{"compound": "Li₄Sc₃Zr₇Ir₈Cu₃Sn₆Sb₄", "space_group": "P2", "method": "r²SCAN", "bulk modulus [GPa]": 136}